DFT results

According to PBEsol+DMFT, a (110)-oriented tetragonal FeCoNi surface (space group No. 123) (film thickness 3.5 Å) has a max. long-lived d moment (PM state) of 2.697 Bohr magnetons and a largest instantaneous d-shell moment m_inst of 2.857 Bohr magnetons. According to PBEsol+DMFT, Zr5FeSb3 (space group P63/mcm) has a max. long-lived d moment (PM state) of 1.151 Bohr magnetons and a largest instantaneous d-shell moment m_inst of 2.030 Bohr magnetons. At the PBEsol+DMFT level, Nb-site Sn in cubic Ba2FeNbO6 (space group No. 225) (substitution level 1/4) (remark: not the ground state) shows a max. long-lived d moment (PM state) of 4.693 Bohr magnetons and a largest instantaneous d-shell moment m_inst of 4.721 Bohr magnetons. According to PBEsol+DMFT, a (100)-oriented tetragonal RhPt2Zn surface (space group No. 139) (film thickness 5.8 Å) has a max. long-lived d moment (PM state) of 0.216 Bohr magnetons, a largest instantaneous d-shell moment m_inst of 1.251 Bohr magnetons and a quasiparticle mass enhancement factor m*/m_b of 1.150. At the PBEsol+DMFT level, a neutral Pb-on-Br antisite defect (site 2 of 2) in rhombohedral Na2PbMnBr6 (space group No. 146) (calculated in a cell of 30 atoms) shows a max. long-lived d moment (PM state) of 4.867 Bohr magnetons and a largest instantaneous d-shell moment m_inst of 4.881 Bohr magnetons. According to PBEsol+DMFT, trigonal Cr2Nb2C3Si (space group No. 156) has a max. long-lived d moment (PM state) of 1.406 Bohr magnetons and a largest instantaneous d-shell moment m_inst of 2.293 Bohr magnetons. According to PBEsol+DMFT, Ni substituting for Si in Mn3Si (space group Fm-3m) (1 in 8) has a max. long-lived d moment (PM state) of 2.749 Bohr magnetons and a largest instantaneous d-shell moment m_inst of 3.095 Bohr magnetons. At the PBEsol+DMFT level, P-site As in tetragonal YNiP2 (space group No. 119) (substitution level 1/18) shows a max. long-lived d moment (PM state) of 0.039 Bohr magnetons and a largest instantaneous d-shell moment m_inst of 0.987 Bohr magnetons. According to PBEsol+DMFT, a neutral Pt vacancy in Co2PtTe4 (space group Fd-3m) (28-atom cell) has a max. long-lived d moment (PM state) of 0.071 Bohr magnetons and a largest instantaneous d-shell moment m_inst of 1.335 Bohr magnetons. According to PBEsol+DMFT, a (001)-oriented orthorhombic MnFeB3 surface (space group No. 63) (film thickness 5.9 Å) has a max. long-lived d moment (PM state) of 2.581 Bohr magnetons and a largest instantaneous d-shell moment m_inst of 2.973 Bohr magnetons. At the PBEsol+DMFT level, a neutral Mn vacancy defect in rhombohedral Mg2CrMn3S8 (space group No. 166) (calculated in a cell of 28 atoms) shows a max. long-lived d moment (PM state) of 3.001 Bohr magnetons and a largest instantaneous d-shell moment m_inst of 3.264 Bohr magnetons. According to PBEsol+DMFT, K2NiF4-type Sr2RuO4 has a max. long-lived d moment (PM state) of 0.849 Bohr magnetons, a largest instantaneous d-shell moment m_inst of 1.735 Bohr magnetons and a quasiparticle mass enhancement factor m*/m_b of 1.938. According to PBEsol+DMFT, orthorhombic Ni2CuAgIn2 (space group No. 38) has a max. long-lived d moment (PM state) of 0.063 Bohr magnetons, a largest instantaneous d-shell moment m_inst of 0.969 Bohr magnetons and a quasiparticle mass enhancement factor m*/m_b of 1.258. According to PBEsol+DMFT, Nb-site Al (7-fold site) in tetragonal Nb5Se4 (space group No. 87) (substitution level 1/15) has a max. long-lived d moment (PM state) of 0.134 Bohr magnetons and a largest instantaneous d-shell moment m_inst of 1.715 Bohr magnetons. At the PBEsol+DMFT level, orthorhombic FeCo2Al8 (space group No. 71) (remark: not the ground state) shows a max. long-lived d moment (PM state) of 0.629 Bohr magnetons, a largest instantaneous d-shell moment m_inst of 1.732 Bohr magnetons and a quasiparticle mass enhancement factor m*/m_b of 1.647. At the PBEsol+DMFT level, Fe4Co3Mn (space group Pmmm) shows a max. long-lived d moment (PM state) of 2.781 Bohr magnetons and a largest instantaneous d-shell moment m_inst of 3.190 Bohr magnetons. According to PBEsol+DMFT, the (100) surface of YRuSi (space group P4/nmm) (6.2 Å film) has a max. long-lived d moment (PM state) of 0.091 Bohr magnetons, a largest instantaneous d-shell moment m_inst of 1.446 Bohr magnetons and a quasiparticle mass enhancement factor m*/m_b of 1.065. According to PBEsol+DMFT, orthorhombic Pt4NiAl5 (space group No. 65) has a max. long-lived d moment (PM state) of 0.042 Bohr magnetons, a largest instantaneous d-shell moment m_inst of 0.927 Bohr magnetons and a quasiparticle mass enhancement factor m*/m_b of 1.040. At the PBEsol+DMFT level, Fe-site Pt in tetragonal ScFe4P2 (space group No. 136) (substitution level 1/16) shows a max. long-lived d moment (PM state) of 1.332 Bohr magnetons and a largest instantaneous d-shell moment m_inst of 2.132 Bohr magnetons. According to PBEsol+DMFT, Mn-site Re in tetragonal TiMnAl2 (space group No. 123) (substitution level 1/8) has a max. long-lived d moment (PM state) of 2.604 Bohr magnetons and a largest instantaneous d-shell moment m_inst of 2.965 Bohr magnetons. At the PBEsol+DMFT level, cubic NbO (space group No. 221) shows a max. long-lived d moment (PM state) of 0.096 Bohr magnetons and a largest instantaneous d-shell moment m_inst of 1.580 Bohr magnetons. At the PBEsol+DMFT level, Cu-site Mn in lautite (CuAsS) (substitution level 1/8) shows a max. long-lived d moment (PM state) of 4.138 Bohr magnetons and a largest instantaneous d-shell moment m_inst of 4.200 Bohr magnetons. According to PBEsol+DMFT, cubic Co8Al7W (space group No. 227) (far configuration) has a max. long-lived d moment (PM state) of 0.334 Bohr magnetons and a largest instantaneous d-shell moment m_inst of 1.386 Bohr magnetons. According to PBEsol+DMFT, tetragonal Nb3B2 (space group No. 127) has a max. long-lived d moment (PM state) of 0.000 Bohr magnetons and a largest instantaneous d-shell moment m_inst of 1.693 Bohr magnetons. At the PBEsol+DMFT level, a (001)-oriented film of NiCu (approximately 12 Å thick, with Ag on the outermost Cu sites) shows a max. long-lived d moment (PM state) of 0.687 Bohr magnetons, a largest instantaneous d-shell moment m_inst of 1.013 Bohr magnetons and a quasiparticle mass enhancement factor m*/m_b of 3.609. At the PBEsol+DMFT level, rhombohedral Fe2Ni5 (space group No. 166) shows a max. long-lived d moment (PM state) of 1.801 Bohr magnetons and a largest instantaneous d-shell moment m_inst of 2.376 Bohr magnetons. According to PBEsol+DMFT, a (11-20)-oriented hexagonal LaNiSb surface (space group No. 194) (film thickness 4.4 Å) has a max. long-lived d moment (PM state) of 0.000 Bohr magnetons and a largest instantaneous d-shell moment m_inst of 0.953 Bohr magnetons. At the PBEsol+DMFT level, orthorhombic MoPtNi6 (space group No. 69) shows a max. long-lived d moment (PM state) of 0.168 Bohr magnetons, a largest instantaneous d-shell moment m_inst of 1.799 Bohr magnetons and a quasiparticle mass enhancement factor m*/m_b of 1.572. According to PBEsol+DMFT, a (001)-oriented orthorhombic TiCu4 surface (space group No. 62) (film thickness 12.8 Å) has a max. long-lived d moment (PM state) of 0.258 Bohr magnetons, a largest instantaneous d-shell moment m_inst of 1.698 Bohr magnetons and a quasiparticle mass enhancement factor m*/m_b of 1.137. According to PBEsol+DMFT, tetragonal Ru4FeAl5 (space group No. 123) has a max. long-lived d moment (PM state) of 0.965 Bohr magnetons, a largest instantaneous d-shell moment m_inst of 1.905 Bohr magnetons and a quasiparticle mass enhancement factor m*/m_b of 1.570. At the PBEsol+DMFT level, Ga substituting for Nb (site 3 of 3) in BaNb7O9 (space group P4/mmm) (1 in 14) shows a max. long-lived d moment (PM state) of 0.115 Bohr magnetons and a largest instantaneous d-shell moment m_inst of 1.580 Bohr magnetons. At the PBEsol+DMFT level, a neutral Ti-on-Au antisite defect in cubic TiFe4Au (space group No. 216) (calculated in a cell of 24 atoms) shows a max. long-lived d moment (PM state) of 1.252 Bohr magnetons and a largest instantaneous d-shell moment m_inst of 2.103 Bohr magnetons.